Ni_Al in zincblende aluminum phosphide (F-43m) (1-in-27 replacement) was studied in r2SCAN, where its net spin magnetisation per cell equals 3 Bohr magnetons and its max. atomic spin moment ms equals 1.334 Bohr magnetons.
Within r2SCAN+rVV10, neutral v_C in MnCO3 (manganese carbonate) (P2/c) (simulation box of 40 atoms) (remark: not the ground state) is found to have a net spin magnetisation per cell of 36 Bohr magnetons and a max. atomic spin moment ms of 4.437 Bohr magnetons.
Bi_Cu in åkermanite-type Sr2CuSi2O7 (1-in-4 replacement) was studied in MS1, where its net spin magnetisation per cell equals 2 Bohr magnetons and its max. atomic spin moment ms equals 0.684 Bohr magnetons.
Within r2SCAN, neutral H_i in monoclinic Ba2CoSi2O7 (simulation box of 24 atoms) is found to have a net spin magnetisation per cell of 5 Bohr magnetons and a max. atomic spin moment ms of 2.538 Bohr magnetons.
Within r2SCAN, P_Li in LiLa2FeO6 (R-3) (1-in-4 replacement) (remark: not the ground state) is found to have a net spin magnetisation per cell of 14 Bohr magnetons and a max. atomic spin moment ms of 3.120 Bohr magnetons.
Within PBEsol+SOC, Ru_Si in zinc metasilicate ilmenite (1-in-8 replacement) is found to have a net spin magnetisation per cell of 1.985 Bohr magnetons, a max. atomic spin moment ms of 1.373 Bohr magnetons and a highest atom-resolved orbital moment mL in absolute value of 0.031 Bohr magnetons.
A vanadium atom occupying a Se lattice site in MgSeO4 (magnesium selenate) (I-4) (1-in-8 replacement) was studied in PBEsol, where its net spin magnetisation per cell equals 1 Bohr magnetons and its max. atomic spin moment ms equals 0.224 Bohr magnetons.
Neutral v_Cd (site 1 of 4) in Cd7S5Se2 (I-4m2) (simulation box of 28 atoms) was studied in r2SCAN+D3(BJ), where its net spin magnetisation per cell equals 1.964 Bohr magnetons and its max. atomic spin moment ms equals 0.330 Bohr magnetons.
Neutral v_Br in Ga2Te2BrI (Cm) (simulation box of 36 atoms) was studied in v2-sregTM, where its net spin magnetisation per cell equals 0.998 Bohr magnetons and its max. atomic spin moment ms equals 0.240 Bohr magnetons.
Within SCAN+rVV10, Zn substituting for Al (site 2 of 5) in GaAl5As4Sb2 (P3m1) (1 in 20) (remark: doubtful: the moment doesn't fit the electron count, so bands are partly filled on this k-mesh) is found to have a net spin magnetisation per cell of 0.552 Bohr magnetons and a max. atomic spin moment ms of 0.022 Bohr magnetons.
Within r2SCAN, a neutral As-on-Ga antisite (site 2 of 3) in In3Ga3P5As (Pm) (24-atom cell) is found to have a net spin magnetisation per cell of 0.000 Bohr magnetons and a max. atomic spin moment ms of 0.000 Bohr magnetons.
Within M11, K8Au2TeCl5 (Cmmm) (far configuration) is found to have a net spin magnetisation per cell of 2 Bohr magnetons and a max. atomic spin moment ms of 0.559 Bohr magnetons.
Neutral v_Tl in TlSnCl3 (thallium tin trichloride) (R3c) (simulation box of 30 atoms) was studied in TASK (remark: doubtful: the moment doesn't fit the electron count, so bands are partly filled on this k-mesh), where its net spin magnetisation per cell equals 0.556 Bohr magnetons and its max. atomic spin moment ms equals 0.141 Bohr magnetons.
Within r2SCAN+D3(BJ), neutral Cd_Zr in CdZrF6 (cadmium hexafluorozirconate) (Fm-3m) (simulation box of 32 atoms) is found to have a net spin magnetisation per cell of 2 Bohr magnetons and a max. atomic spin moment ms of 0.322 Bohr magnetons.
Ga substituting for Ge (site 2 of 3) in Ca5Ge3O11 (P-1) (1 in 6) was studied in r2SCAN+D3(BJ), where its net spin magnetisation per cell equals 1 Bohr magnetons and its max. atomic spin moment ms equals 0.539 Bohr magnetons.
Within r2SCAN+D3(BJ), a neutral V vacancy in TiVO4 (Pmc21) (24-atom cell) is found to have a net spin magnetisation per cell of 1 Bohr magnetons and a max. atomic spin moment ms of 0.769 Bohr magnetons.
S_As (site 1 of 2) in Ga3NPAs (P3m1) (1-in-8 replacement) was studied in PBEsol (remark: doubtful: the moment doesn't fit the electron count, so bands are partly filled on this k-mesh), where its net spin magnetisation per cell equals 0.554 Bohr magnetons and its max. atomic spin moment ms equals 0.034 Bohr magnetons.
In substituting for Cd (site 1 of 2) in MgCd3Te4 (I-42m) (1 in 12) was studied in PBE0 (remark: doubtful), where its net spin magnetisation per cell equals 1 Bohr magnetons.
Bi_S (site 2 of 3) in Cd3Zn4S3Te4 (R3m) (1-in-9 replacement) was studied in PBEsol (remark: doubtful: it relaxed to a cell whose proportions differ from the given one's by over 8%), where its net spin magnetisation per cell equals 0.171 Bohr magnetons and its max. atomic spin moment ms equals 0.025 Bohr magnetons.
O_Cl in Cs3Cl2Br (P-3m1) (1-in-8 replacement) was studied in r2SCAN+D3(BJ), where its net spin magnetisation per cell equals 1 Bohr magnetons and its max. atomic spin moment ms equals 0.748 Bohr magnetons.
Within r2SCAN, neutral Ta_Co in TiTaFeCo (F-43m) (simulation box of 32 atoms) (remark: doubtful) is found to have a net spin magnetisation per cell of 11.94 Bohr magnetons.
Within r2SCAN0, neutral v_Al (site 4 of 5) in Al5PAs2Sb2 (R3m) (simulation box of 70 atoms) (remark: doubtful) is found to have a net spin magnetisation per cell of 3 Bohr magnetons.
Within MVS, neutral v_F in ZnTiF6 (zinc hexafluorotitanate) (Fm-3m) (simulation box of 32 atoms) is found to have a net spin magnetisation per cell of 1 Bohr magnetons and a max. atomic spin moment ms of 0.429 Bohr magnetons.
Ge_Li (site 2 of 2) in Föppl-structure lithium peroxide (1-in-16 replacement) was studied in LDA, where its net spin magnetisation per cell equals 3 Bohr magnetons and its max. atomic spin moment ms equals 0.288 Bohr magnetons.
Within r2SCAN, Pb substituting for Al (site 4 of 4) in Al3P2As (P-4m2) (1 in 24) (remark: doubtful) is found to have a net spin magnetisation per cell of 0.110 Bohr magnetons and a max. atomic spin moment ms of 0.014 Bohr magnetons.
In substituting for Zn (3-fold site) in MgZn2WO6 (R3) (1 in 8) was studied in optB86b-vdW (remark: doubtful: the moment doesn't fit the electron count, so bands are partly filled on this k-mesh), where its net spin magnetisation per cell equals 0.846 Bohr magnetons and its max. atomic spin moment ms equals 0.215 Bohr magnetons.
Within r2SCAN+D3(BJ), Pt_Ag (4-fold site) in Ag2SiS3 (P2_1/c) (12.5% Pt doping) is found to have a net spin magnetisation per cell of 1 Bohr magnetons and a max. atomic spin moment ms of 0.411 Bohr magnetons.
Within PBEsol+D3(BJ), neutral v_Sb (site 2 of 2) in Ga6P3AsSb2 (P3m1) (simulation box of 36 atoms) (remark: doubtful) is found to have a net spin magnetisation per cell of 0.314 Bohr magnetons and a max. atomic spin moment ms of 0.051 Bohr magnetons.
S_P (site 2 of 5) in In6AlP5Sb2 (R3m) (20% S doping) was studied in r2SCAN+rVV10 (remark: doubtful), where its net spin magnetisation per cell equals 0.136 Bohr magnetons and its max. atomic spin moment ms equals 0.048 Bohr magnetons.
Neutral v_Ti in CaIn2TiO6 (R3) (simulation box of 40 atoms) was studied in r2SCAN, where its net spin magnetisation per cell equals 4 Bohr magnetons and its max. atomic spin moment ms equals 0.596 Bohr magnetons.
Neutral v_F (site 5 of 6) in NaCuZr2F11 (P-1) (simulation box of 30 atoms) was studied in r2SCAN (remark: doubtful), where its net spin magnetisation per cell equals 0.003 Bohr magnetons and its max. atomic spin moment ms equals 0.449 Bohr magnetons.
Neutral Bi_Na in NaBiTi2O6 (bismuth sodium titanate) (R3) (simulation box of 40 atoms) was studied in LDA (remark: doubtful), where its net spin magnetisation per cell equals 0.000 Bohr magnetons.